First-principles data

Q: What does hybrid DFT (HSE06) give for C on O's site next to Si on Al's site in alpha-Al2O3 (space group R-3c) (in its lowest form at each charge) (remark: the supercell may bias an open shell's anisotropy; not checked against measurements)?
A: The change in formation energy at a hydrostatic volume change of -1.5% (charge +1, Fermi level at the valence band top) is 60 meV, the change in formation energy at a hydrostatic volume change of +1.5% (charge +1, Fermi level at the valence band top) is -59 meV, the change in formation energy at -2% biaxial strain in the (001) plane (charge +1, Fermi level at the valence band top) is 128 meV, the change in formation energy at +2% biaxial strain in the (001) plane (charge +1, Fermi level at the valence band top) is 59 meV, the change in formation energy at -1% strain under uniaxial stress along [100] in the most favourable orientation (charge +1, Fermi level at the valence band top) is 5 meV and the change in formation energy at +1% strain under uniaxial stress along [100] in the most favourable orientation (charge +1, Fermi level at the valence band top) is -10 meV.